Task: estimate the ωB97M-V//ωB97X-D3(BJ) result for the gas-phase dissociation MoCl3(OMe)⁻ → MoCl3 + OCH3⁻ (remark: not checked against measurements).
Answer: dissociation energy at 0 K 4.20 eV

Task: estimate the ωB97M-V//ωB97X-D3(BJ) result for the gas-phase dissociation InCl(OMe)⁺ → In(OMe)⁺ + Cl (remark: not checked against measurements).
Answer: dissociation energy at 0 K 2.49 eV

Task: estimate the ωB97M-V//ωB97X-D3(BJ) result for the gas-phase dissociation BClBr2⁺ → BClBr + Br⁺ (remark: not checked against measurements).
Answer: dissociation energy at 0 K 5.54 eV

Q: What does ωB97M-V//ωB97X-D3(BJ) give for the gas-phase dissociation Sc(MeCp)3⁺ → Sc(MeCp)2 + MeCp⁺ (remark: not checked against measurements; a ground state's spin is unsure)?
A: The dissociation energy at 0 K is 4.38 eV.

Task: estimate the ωB97M-V//ωB97X-D3(BJ) result for the gas-phase dissociation tBuF⁺ → CH3CFCH3⁺ + CH3 (parent molecule: tert-butyl fluoride) (remark: not checked against measurements).
Answer: dissociation energy at 0 K 0.42 eV

Task: estimate the ωB97M-V//ωB97X-D3(BJ) result for the gas-phase dissociation GaCl2(NEtMe)⁺ → GaCl(NEtMe)⁺ + Cl (remark: not checked against measurements).
Answer: dissociation energy at 0 K 3.01 eV

Q: What does ωB97M-V//ωB97X-D3(BJ) give for the gas-phase dissociation GeMeBr2⁺ → GeMeBr + Br⁺ (remark: not checked against measurements)?
A: The dissociation energy at 0 K is 6.17 eV.

Q: What does ωB97M-V//ωB97X-D3(BJ) give for WCl$_{4}$(OH$_{2}$)⁻ formation by gas-phase elimination of atomic Cl from WCl$_{5}$(OH$_{2}$)⁻ (remark: not checked against measurements; far from the other functionals)?
A: The dissociation energy at 0 K is 3.80 eV.

Q: What does ωB97M-V//ωB97X-D3(BJ) give for the gas-phase dissociation Rh(OH)2⁻ → Rh(OH)⁻ + OH (remark: not checked against measurements; a ground state's spin is unsure; spin-contaminated)?
A: The dissociation energy at 0 K is 4.23 eV.

Task: estimate the ωB97M-V//ωB97X-D3(BJ) result for the unimolecular decomposition of the free NbI$_{4}$ cation to I + NbI$_{3}$⁺ (remark: not checked against measurements; includes a large, rough spin-orbit shift; unsure, as CCSD(T) disagrees).
Answer: dissociation energy at 0 K 2.84 eV

Q: What does ωB97M-V//ωB97X-D3(BJ) give for the gas-phase dissociation Zr(SiMe3)Cl3⁺ → ZrCl3⁺ + SiMe3 (remark: not checked against measurements)?
A: The dissociation energy at 0 K is 2.42 eV.

Task: estimate the ωB97M-V//ωB97X-D3(BJ) result for the gas-phase dissociation Ti(OiPr)4⁻ → Ti(OiPr)3⁻ + OiPr (remark: not checked against measurements).
Answer: dissociation energy at 0 K 4.47 eV

Task: estimate the ωB97M-V//ωB97X-D3(BJ) result for the gas-phase dissociation Hf(NH2)(NMe2)3⁻ → Hf(NMe2)3⁻ + NH2 (remark: not checked against measurements; the ion is at best metastable).
Answer: dissociation energy at 0 K 3.80 eV

Q: What does ωB97M-V//ωB97X-D3(BJ) give for the gas-phase dissociation SeOF2⁻ → SeF2 + O⁻ (remark: not checked against measurements)?
A: The dissociation energy at 0 K is 4.93 eV.

Task: estimate the ωB97M-V//ωB97X-D3(BJ) result for the reaction RuO$_{2}$H$_{2}$⁺(g, rearranged) → Ru(O)H$_{2}$(g) + O⁺(g) (remark: not checked against measurements).
Answer: dissociation energy at 0 K 8.69 eV

Task: estimate the ωB97M-V//ωB97X-D3(BJ) result for the gas-phase dissociation GaMe2(OH2)⁺ → GaMe2⁺ + H2O (remark: not checked against measurements).
Answer: dissociation energy at 0 K 1.15 eV